We ran r2SCAN on LiZnAl4As5 [I-4] and found that its total magnetic moment per atom is 0.00 Bohr magnetons per atom. We ran the learned potential PET-OMATPES, at its own relaxed structure and not DFT's on CeRuCu [Cmcm] and found that its volume after relaxation with a machine learning potential is 17.96 A^3/atom, its MLFF-predicted E<sub>form</sub> after MLFF relaxation is -0.253 eV/atom and its MLIP energy above competing phases (MLIP-relaxed structures) is 43 meV/atom. When Rb<sub>2</sub>NbSCl<sub>5</sub> [I4mm] is calculated with r2SCANh, the theoretical minimum direct band gap is 2.89 eV, the volumetric mass density is 3.05 g/cm3 and the energy relative to the most stable decomposition products is 0 meV/atom. We ran r2SCAN on NbMoH<sub>2</sub> [Pmna] (non-spin-polarized) and found that its volumetric mass density is 8.10 g/cm3, its cohesive energy is 4.23 eV/atom and its DOS at the Fermi level is 0.48 per eV per atom. When CsLa<sub>2</sub>CuSe<sub>6</sub> [C2/m] is calculated with r2SCAN, the enthalpy of formation is -1.51 eV/atom. When Ba<sub>2</sub>Sn [P4<sub>2</sub>/mnm] is calculated with r2SCAN+rVV10, the theoretical bandgap is 0.00 eV. When WRe<sub>5</sub>B<sub>2</sub> [Amm2] is calculated with r2SCAN, the volumetric mass density is 18.96 g/cm3, the cohesive energy is 7.49 eV/atom and the DOS at the Fermi level is 0.53 per eV per atom. When RhTiTe [F-43m] is calculated with PBE, the total magnetic moment per atom is 0.33 Bohr magnetons per atom.